1. amorphous InGaZnO4 of low density (4.75 g/cm³), O atom (neighbours Ga at 1.80 Å (which has 4 O), Zn at 1.91 Å (4 O), In at 2.10 Å (5 O)), defect-free, quenched sample 2, 1 eV broadening, energy scale calibrated to ZnO's measured peak: LAK with a full core hole on r²SCAN geometries (remark: not checked against measurements; a learned potential made the glass) O K-edge absorption cross section at the 1st of 2 peaks 0.95 Mb, σ$_{abs}$ at O K-edge peak 2 of 2 0.44 Mb
2. amorphous In-Ga-Zn oxide (In:Ga:Zn = 3:1:2), O atom (neighbours In at 2.05 Å (which has 6 O), In at 2.11 Å (5 O), In at 2.20 Å (6 O)), defect-free, quenched sample 3, 1 eV broadening, energy scale calibrated to ZnO's measured peak: LAK with a full core hole on r²SCAN geometries (remark: not checked against measurements; a learned potential made the glass) O K-edge absorption cross section at the 1st of 3 peaks 1.14 Mb, σ$_{abs}$ at O K-edge peak 2 of 3 0.71 Mb, O K-edge NEXAFS cross section at the 3rd of 3 maxima 0.60 Mb
3. amorphous phase of In-Ga-Zn-O with 1:3:2 cation stoichiometry, O atom (neighbours Ga at 1.85 Å (which has 4 O), Ga at 1.88 Å (4 O), In at 2.12 Å (5 O); 2.57 Å from the defect) at an O vacancy (charge 0; the missing O was bonded to 1 In, 1 Ga and 1 Zn; nearest metals Zn at 1.5 Å, Ga at 1.6 Å, In at 2.5 Å, Ga at 3.1 Å and Ga at 3.1 Å), 1 eV broadening applied, energy calibrant: measured ZnO peak: r²SCAN with half a core hole (remark: not checked against measurements; a learned potential made the glass) O K-edge absorption cross section at the 1st of 3 peaks 0.85 Mb, σ$_{abs}$ at O K-edge peak 2 of 3 1.09 Mb, O K-edge NEXAFS cross section at the 3rd of 3 maxima 0.43 Mb
4. amorphous phase of In-Ga-Zn-O with 3:1:1 cation stoichiometry, O atom (neighbours In at 2.02 Å (which has 5 O), In at 2.06 Å (6 O), In at 2.09 Å (6 O)), sample 4, generated by quenching, no defect introduced, smeared by 1 eV, energy axis anchored to the peak position measured for ZnO: r²SCAN with half a core hole (remark: not checked against measurements; a learned potential made the glass) O K-edge absorption cross section at the 1st of 2 peaks 1.11 Mb, σ$_{abs}$ at O K-edge peak 2 of 2 0.70 Mb
5. amorphous In-Zn oxide (In:Zn = 1:3), O atom (neighbours Zn at 1.94 Å (which has 4 O), Zn at 1.98 Å (4 O), Zn at 1.99 Å (5 O), Zn at 2.15 Å (4 O); 3.55 Å from the defect) at an O vacancy (charge 0; the missing O was bonded to 4 Zn; nearest metals Zn at 1.5 Å, Zn at 1.9 Å, Zn at 2.2 Å, Zn at 2.3 Å and Zn at 3.3 Å), 1 eV broadening, energy scale calibrated to ZnO's measured peak: r²SCAN with half a core hole (remark: not checked against measurements; a learned potential made the glass; includes a lasting rearrangement of the glass) O K-edge absorption cross section at the 1st of 2 peaks 1.20 Mb, σ$_{abs}$ at O K-edge peak 2 of 2 0.98 Mb
6. amorphous phase of In-Ga-Zn-O with 10:1:1 cation stoichiometry, O atom (neighbours In at 2.04 Å (which has 5 O), In at 2.14 Å (5 O), In at 2.17 Å (6 O)), sample 4, generated by quenching, no defect introduced, smeared by 1 eV, energy axis anchored to the peak position measured for ZnO: r²SCAN with a full core hole (remark: not checked against measurements; a learned potential made the glass) O K-edge absorption cross section at the 1st of 3 peaks 1.08 Mb, σ$_{abs}$ at O K-edge peak 2 of 3 0.76 Mb, O K-edge NEXAFS cross section at the 3rd of 3 maxima 0.39 Mb
7. amorphous phase of In-Ga-Zn-O with 4:1:1 cation stoichiometry, O atom (neighbours In at 2.06 Å (which has 5 O), In at 2.12 Å (5 O), In at 2.14 Å (5 O); 2.24 Å from the defect) at an O vacancy (charge +2; the missing O was bonded to 4 In; nearest metals In at 2.3 Å, In at 2.3 Å, In at 2.5 Å, In at 2.6 Å and Ga at 3.7 Å), 1 eV broadening applied, energy calibrant: measured ZnO peak: r²SCAN with a full core hole (remark: not checked against measurements; a learned potential made the glass) O K-edge absorption cross section at the 1st of 3 peaks 1.15 Mb, σ$_{abs}$ at O K-edge peak 2 of 3 0.69 Mb, O K-edge NEXAFS cross section at the 3rd of 3 maxima 0.52 Mb
8. amorphous phase of In-Ga-Zn-O with 1:1:4 cation stoichiometry, O atom (of a hydroxyl; neighbours Zn at 2.00 Å (which has 4 O), Zn at 2.03 Å (4 O), Zn at 2.08 Å (6 O); H at 1.002 Å; 1.0 Å from the defect) at interstitial H (charge +1; as a hydroxyl; nearest metals Zn at 2.4 Å, Zn at 2.4 Å, Zn at 2.5 Å, Zn at 2.7 Å and Zn at 2.8 Å), 1 eV broadening applied, energy calibrant: measured ZnO peak: r²SCAN with a full core hole (remark: not checked against measurements; a learned potential made the glass) O K-edge absorption cross section at the 1st of 2 peaks 1.72 Mb, σ$_{abs}$ at O K-edge peak 2 of 2 0.39 Mb